First-principles data

| compound | symmetry | case | theory | remark | classical hole-capture energy barrier from the crossing of the configuration-coordinate curves, initial charge +3 [eV] | Marcus barrier for valence-band hole capture by the +3 charge state [eV] |
|---|---|---|---|---|---|---|
| monoclinic HfO2 | P21/c | ruthenium interstitial, net spin 2 μB at charge +4 and 1 μB at charge +3 | HSE | an unsure charge correction; the host also self-traps holes; such barriers missed their lab check, and real ones can be far lower | 0.00 | 0.00 |